Simulation summary

HSE predicts that orthorhombic Hf2Nb2N3 (Imm2) has an electronic density of states near the Fermi level (within about 0.2 eV) of 0.325 states/eV per atom.
MS-B86bl gives L12 Fe3Ga an electronic density of states near the Fermi level (within about 0.2 eV) of 0.413 states/eV per atom, an avg. Fermi velocity v_F of 3.192 10⁵ m/s, a spin polarisation near the Fermi level of -55.81 % and a largest local magnetic moment (spin contribution) of 2.430 Bohr magnetons. In the lab, Fe3Ga (Fm-3m) shows an ordered moment of 2.18 μB (for Fe, 298 K, site D).